Simulation summary

Rb2VCl5Br (space group I4mm), Cr substituting for V, 1 in 4 | DFT-r2SCAN (remark: doubtful: the run may have ended in a false, metastable or unconverged electronic or spin state) | substitution energy: 0.71 eV
diindium sulfide (In2S) (space group P21/m, #11) | HSEsol | density of states within about 0.4 eV of the Fermi level: 0.184 states/eV per atom
Ti4TaFe5 (space group P4/mmm, #123) | DFT-r2SCAN (remark: doubtful) | energy of formation: -0.18 eV/atom
Mg2SSe (010) surface (space group Pmmn, #59), 10.6 Å film | optB86b-vdW (remark: doubtful: it includes the strain energy of another functional's geometry) | surface energy: 0.56 J/m2
Nb5As4 (space group I4/m, #87) | BEEF-vdW | density of states within about 0.4 eV of the Fermi level: 0.444 states/eV per atom
La3Rh9B2Ge (space group P-3m1, #164) | DFT-HSE06 | energy of formation: -0.86 eV/atom
Cd2Zn2Se3Te (11-20) surface (space group R3m, #160), 10.5 Å film | DFT-PBEsol | theoretical band gap: 1.26 eV
Y2GaTe (space group R-3m, #166) | OFR2 | density of states within about 0.4 eV of the Fermi level: 0.480 states/eV per atom
Hf2TiNi2 (001) surface (space group Immm, #71), 4.2 Å film | DFT-r2SCAN | surface energy: 2.39 J/m2
LaAsS (space group Pnma, #62) | r2SCAN+D3(BJ)-ATM | volume: 23.7 Å³/atom
PtAg5 (space group P4/mmm, #123), neutral vacant Ag site (site 2 of 3), 24-atom cell | DFT-r2SCAN | density of states within about 0.4 eV of the Fermi level: 0.348 states/eV per atom
VWIr2 (space group Imma, #74) | PET-OMat-S (machine-learned potential) | energy of formation: -0.33 eV/atom
InGa3Al2N6 (space group C2) | PET-OMAD-S (machine-learned potential) | shear modulus (Hill average): 89.85 GPa | Young's modulus (Hill average): 230.1 GPa | Poisson's ratio (Hill average): 0.281 | Vickers hardness (empirical estimate): 13.57 GPa | longitudinal speed of sound in a polycrystal: 7.336 km/s | transverse speed of sound in a polycrystal: 4.051 km/s
NbW2Ge2Si4 (110) surface (space group I4mm, #107), 4.6 Å film | HISS (remark: doubtful: it includes the strain energy of another functional's geometry) | surface energy: 2.29 J/m2
Ti3Ga (space group Pm-3n, #223) | DFT-HSE06 | density of states within about 0.4 eV of the Fermi level: 0.945 states/eV per atom
ZrSnS3Se (space group Pmn21, #31), 2D form, 2 layers | r2SCAN+D3(BJ) (remark: doubtful) | ionization energy: 6.64 eV